| Compound | Symmetry | Case | Method | Remark | Result |
|---|---|---|---|---|---|
| beta-Ga<sub>2</sub>O<sub>3</sub> | C2/m, #12 | Li substituting for Ga, charge 0, spin 1, on the Ga site with 4 O at a mean 1.84 Å, about C1 symmetry, nucleus: Ga with 4 O at 1.82 to 1.89 Å, 3.54 Å from the atom with the most spin | r2SCAN on HSE06 geometries | - | nuclear quadrupole coupling constant (NQCC) of gallium-69 -22.5 MHz; ∫(ρ↑ − ρ↓) dV over the atom's Voronoi cell -0.007 electrons |
| α-quartz SiO<sub>2</sub> | - | Tc substituting for Si, charge +1, spin 1, about C2 symmetry, nucleus: Tc with 4 O at 1.80 Å, part of the defect and with the most spin | DD-PBE0 on HSE06 geometries | transition-metal guests' couplings missed their lab check; the orbital term is left out, and may be large | technetium-99 anisotropic hyperfine coupling b (A∥ = a + 2b) -8.15 MHz |
| hydroxylated monoclinic HfO2(-111), with 2.3 terminal OH and 2.3 bridging OH per nm² | - | Si atom (bonded to 2 F, and to O and Hf of the surface) of intact adsorbed SiF2, coverage 0.76 per nm² | r2SCAN+rVV10 | - | shortest Si–F bond length 1.61 Å; maximum Si–F bond length 1.69 Å; distance from adsorbate Si to the bonded surface O atom 1.76 Å; distance from adsorbate Si to the bonded surface Hf atom 2.82 Å; height h above the top non-H atom of the adsorbate-free slab 0.6 Å |
| CH<sub>3</sub> on Si-terminated CoSi<sub>2</sub>(111) with 6.3 preadsorbed CH<sub>2</sub>CHCH<sub>2</sub> per nm² | - | 1.12 nm² surface supercell | rev-vdW-DF2 | this method missed its lab check on clean surfaces; the surface itself rearranges; the search may have missed a lower arrangement of the layer | energy of adsorption (negative = exothermic) -1.92 eV; weakening of adsorption relative to the clean surface (positive if weaker) 0.43 eV |
| cubic Ge | Fd-3m, #227 | Ti_Ge at the perfect screw dislocation, Burgers vector 1/2⟨110⟩, line along ⟨110⟩, core structure: glide set, reconstructed with a double period, one defect per 16.1 Å of line | HSE06 on r2SCAN geometries | the same calculation in r2SCAN missed its lab check in Si; the clean core has a lower form, which was corrected for; an electronic state is unsure | binding energy to the dislocation, positive if they attract, Fermi level 48% of the way up the gap, charge -1 at the core and 0 in the bulk 1.39 eV; segregation energy to the dislocation for charge state 0, sign chosen so that positive means attraction 1.16 eV; segregation energy to the dislocation for charge state -1, sign chosen so that positive means attraction 1.39 eV |
| cubic magnesium oxide MgO | Fm-3m, #225 | Pd substituting for Mg, q = +2, without phonon-carrier scattering | HSE06 (partly with r2SCAN force constants) + T-matrix and Boltzmann transport | the same calculation in r2SCAN missed its lab check on dopants that give free carriers; the defect's scattering is probably a little low | defect concentration n<sub>d</sub> that lowers κ<sub>L</sub> by 10% at 300 K 2.8e+19 per cm³; defect concentration n<sub>d</sub> that lowers κ<sub>L</sub> by 50% at 300 K 4e+20 per cm³ |
| Al(111) (clean) | - | band of the Al-C stretch of C bonded to Al and O (one mode per cell) at the reacting site after the step Mo(CO)6 → Mo(CO)5* + CO*, 1.1 nm² supercell | r2SCAN+rVV10 | such values missed their lab check in r2SCAN+rVV10; the product may have lower forms | harm. freq. 397 cm-1 |
| amorphous ternary oxide containing gallium and zinc in a mole ratio of 1 to 1 | - | O atom (bonded to 3 Ga; 3.38 Å from the defect) at an O vacancy (charge 0; the missing O was bonded to 3 Ga; nearest metals Ga at 1.6 Å, Ga at 1.7 Å, Ga at 2.4 Å, Zn at 3.0 Å and Zn at 3.4 Å) | DFT-r2SCAN | not checked against measurements; a learned potential made the glass; with the core hole its sign may differ | initial-state O 1s binding energy relative to the average for oxygen in the defect-free film 0.10 eV; ΔE<sub>B</sub>(O 1s, initial state) with respect to the same site in the defect-free cell -0.28 eV |